Simulation summary

## SrCaRu2O6 (I-42m)
HSE results
highest spin moment of any atom: 1.447 μ_B

## CrBr3, two-dimensional (2D) nanosheet, +0.5% biaxial strain in its plane
r²SCAN+rVV10 results
highest spin moment of any atom: 3.014 μ_B

## FeCrO3 (R-3, #148), -1.2% uniaxial strain along [0001]
GGA-PBE results
highest spin moment of any atom: 3.764 μ_B
strain energy Es: 0.916 meV per atom
uniaxial tensile stress (negative in compression): -2.193 GPa

## NdOCl (Cmme, #67), +2% uniaxial strain along [100]
GGA-PBE results
highest spin moment of any atom: 2.826 μ_B
strain energy Es: 2.468 meV per atom
uniaxial tensile stress (negative in compression): 2.218 GPa

## NiIrRu (P3m1, #156)
r²SCAN results
remark: doubtful
highest spin moment of any atom: 0.602 μ_B

## Sr2Eu3Ge10 (P-3m1)
PBE+U results
highest spin moment of any atom: 6.750 μ_B

## AgCoHfF7 (Cmcm)
r²SCAN results
highest spin moment of any atom: 2.770 μ_B

## Ce2YScO6 (P3m1), +3% shear strain between [0001] and [1-100]
GGA-PBEsol results
highest spin moment of any atom: 0.887 μ_B
strain energy Es: 2.720 meV per atom
τ: 2.196 GPa

## Ti3NbO8 (C2/m, #12), -0.75% biaxial strain in the (001) plane
GGA-PBE results
highest spin moment of any atom: 0.120 μ_B
strain energy Es: 1.294 meV per atom
average in-plane normal stress (+ tensile, − compressive): -2.200 GPa

## AlFeLa2O6 (P4/mmm, #123), at 20 GPa
GGA-PBEsol results
remark: doubtful
highest spin moment of any atom: 1.411 μ_B

## Pb5Rh3Eu2 (Cmc21, #36)
PBE+U results
highest spin moment of any atom: 6.740 μ_B

## GdH3O3 (P63/m), +0.5% biaxial strain in the (0001) plane
GGA-PBE results
highest spin moment of any atom: 6.792 μ_B
strain energy Es: 0.005 meV per atom
average in-plane normal stress (+ tensile, − compressive): 0.475 GPa

## MoLi4O4 (I4/m, #87)
GGA-PBE results
remark: doubtful: the k-mesh, or the interpolation on it, may be too coarse
highest spin moment of any atom: 0.447 μ_B

## Li4CuCoO4 (P2/m)
RPBE results
highest spin moment of any atom: 1.028 μ_B

## V3Ba4NaO12 (Im-3m, #229)
r²SCAN results
highest spin moment of any atom: 0.000 μ_B

## Mn2SnS4 (Cmmm), +1.2% biaxial strain in the (001) plane
GGA-PBEsol results
highest spin moment of any atom: 4.094 μ_B
strain energy Es: 1.613 meV per atom
average in-plane normal stress (+ tensile, − compressive): 1.279 GPa